DFT results

otherwise H-covered Si(001)-2×1, gain peak (mostly the symmetric Ge-H stretch of GeH3 bonded to Sn) in the infrared difference spectrum (after less before, reacting groups only, field normal to the surface, 20 cm-1 line width) of the step Ge2H6(g) → GeH3* + GeH3* (at the two atoms of one dimer (bare Si and bare Sn)), 2.4 nm² cell; r²SCAN+rVV10 (remark: not checked against measurements; the product may have lower forms); per-cell gain in infrared absorption intensity, given as that of one equally tall line: 61 km/mol
amorphous InGaZnO4 with 6.9 OH/nm², gain peak (mostly the O-H stretch of OH bonded to Ga and Hf) in the infrared difference spectrum (after less before, reacting groups only, field normal to the surface, 20 cm-1 line width) of the step O-H* + HfCl4 → O-HfCl3* + HCl, 1.2 nm² supercell; r²SCAN+rVV10 (remark: not checked against measurements; one small patch, and a learned potential made the glass; the product may have lower forms); per-cell gain in infrared absorption intensity, given as that of one equally tall line: 3.3 km/mol
β-Si3N4(0001) surface terminated with 6.0 NH2 and 6.0 NH per nm², gain peak (mostly the symmetric N-H stretch of hydrogen-bonded NH2 bonded to Si) in the infrared difference spectrum (after less before, reacting groups only, field normal to the surface, 20 cm-1 line width) of the step N-H* + Ru(EtCp)(dmpd) → N-Ru(EtCp)* + Hdmpd (dmpd = 2,4-dimethylpentadienyl), 1.5 nm² supercell; r²SCAN+rVV10 (remark: not checked against measurements; the product may have lower forms); per-cell gain in infrared absorption intensity, given as that of one equally tall line: 26 km/mol
bare AlN(10-10) surface with no adsorbates, gain peak (mostly the antisymmetric C-H stretch of CH3 bonded to N; the 3rd highest in wavenumber of 4 such) in the infrared difference spectrum (after less before, reacting groups only, field normal to the surface, 20 cm-1 line width) of the step Hf(NMe2)4 → Hf(NMe2)3* + NMe2*, 0.9 nm² supercell; r²SCAN+rVV10 (remark: not checked against measurements; the product may have lower forms); per-cell gain in infrared absorption intensity, given as that of one equally tall line: 41 km/mol
α-cristobalite SiO2(101) with 4.9 single silanols per nm², gain peak (mostly the scissor of CH2 bonded to two C; the lower in wavenumber of 2 such) in the infrared difference spectrum (after less before, reacting groups only, field normal to the surface, 20 cm-1 line width) of the step O-H* + Ir(EtCp)(cod) → O-Ir(cod)* + EtCpH (cod = 1,5-cyclooctadiene), 1.6 nm² cell; r²SCAN+rVV10 (remark: not checked against measurements; the product may have lower forms); per-cell gain in infrared absorption intensity, given as that of one equally tall line: 1.1 km/mol
amorphous HfO2 with 6.7 OH/nm², gain peak (mostly the O-H stretch of OH bonded to two Hf; the higher in wavenumber of 2 such) in the infrared difference spectrum (after less before, reacting groups only, field normal to the surface, 20 cm-1 line width) of the step O-HfCl3* + H2O → O-HfCl2(OH)* + HCl (earlier: HfCl4 binds at O-H and loses Cl as HCl), 1.2 nm² supercell; r²SCAN+rVV10 (remark: not checked against measurements; one small patch, and a learned potential made the glass; the product may have lower forms); per-cell gain in infrared absorption intensity, given as that of one equally tall line: 3.0 km/mol
bare Cu(110), gain peak (mostly the antisymmetric deformation of CH3 bonded to N) in the infrared difference spectrum (after less before, reacting groups only, field normal to the surface, 20 cm-1 line width) of the step SiMe3(NMe2) → SiMe3* + NMe2*, 1.1 nm² cell; r²SCAN+rVV10 (remark: not checked against measurements; the product may have lower forms); per-cell gain in infrared absorption intensity, given as that of one equally tall line: 2.3 km/mol
bare monoclinic ZrO2(-111), gain peak (mostly the antisymmetric deformation of CH3 bonded to N; the lower in wavenumber of 2 such) in the infrared difference spectrum (after less before, reacting groups only, field normal to the surface, 20 cm-1 line width) of the step SiMe3(NMe2) → SiMe3* + NMe2*, 1.3 nm² cell; r²SCAN+rVV10 (remark: not checked against measurements; the product may have lower forms); per-cell gain in infrared absorption intensity, given as that of one equally tall line: 1.5 km/mol